Within PBE+U, In2Ti3VO9 (C2/m) is found to have a cell length a of 19.25 Å, a cell length b of 3.806 Å, a length of lattice vector c of 12.21 Å and a conventional unit cell angle β of 106.4 degrees.
TiAl (P-6m2) ((0001) plane strained biaxially by -1%) was studied in DFT-PBEsol, where its cell length a equals 2.816 Å, its length of lattice vector c equals 4.648 Å, its crystallographic density Dx equals 3.894 g/cm³, its mean nearest-neighbour (NN) spacing equals 2.816 Å, its shortest Al–X distance (X in the first shell) equals 2.816 Å and its largest Al–ligand distance in the first coordination shell equals 2.836 Å. Measurements on unstrained TiAl (P4/mmm) find a density of 3833 kg/m³ (alloy with 0.5% Cr).
Within DFT-PBEsol, Co2CuAl2 (I4/mmm) is found to have a cell length a of 2.817 Å, a length of lattice vector c of 14.92 Å, a crystallographic density Dx of 6.605 g/cm³ and a mean nearest-neighbour (NN) spacing of 2.462 Å.
Within DFT-PBE, rock-salt TlI is found to have a cell length a of 7.126 Å, a crystallographic density Dx of 6.081 g/cm³, a mean nearest-neighbour (NN) spacing of 3.563 Å, a shortest Tl–X distance (X in the first shell) of 3.563 Å and a largest Tl–ligand distance in the first coordination shell of 3.563 Å. As measured, TlI (Cmcm) has a density of 7.1 g/cm³ (298 K).
Within DFT-PBEsol, Li2Br3 (R-3c) (at 2 GPa) is found to have a cell length a of 6.680 Å, a length of lattice vector c of 16.25 Å, a crystallographic density Dx of 4.023 g/cm³, a mean nearest-neighbour (NN) spacing of 2.538 Å, a shortest Br–X distance (X in the first shell) of 2.538 Å and a largest Br–ligand distance in the first coordination shell of 2.669 Å.
Within DFT (r2SCAN), a sheet of MnBi2Te4 is found to have a cell length a of 4.331 Å, a mean nearest-neighbour (NN) spacing of 3.000 Å and a vertical height h between the lowest and highest atoms of 10.88 Å.
Nd2CuO4 (I4/mmm) (+1.5% biaxial strain in the (001) plane) was studied in DFT-PBEsol, where its cell length a equals 3.950 Å, its length of lattice vector c equals 11.64 Å, its crystallographic density Dx equals 7.603 g/cm³, its mean nearest-neighbour (NN) spacing equals 2.168 Å, its shortest Nd–X distance (X in the first shell) equals 2.312 Å and its largest Nd–ligand distance in the first coordination shell equals 2.612 Å. Experiment gives unstrained Nd2CuO4 (tetragonal, I4/mmm) a = 3.944 Å and a density of 7.3 g/cm³.
Cd2STe (Cm) (+3% biaxial strain in the (010) plane) was studied in DFT (r2SCAN), where its cell length a equals 29.67 Å, its cell length b equals 4.287 Å, its length of lattice vector c equals 7.832 Å, its crystallographic density Dx equals 5.145 g/cm³, its mean nearest-neighbour (NN) spacing equals 2.652 Å and its shortest Cd–X distance (X in the first shell) equals 2.568 Å.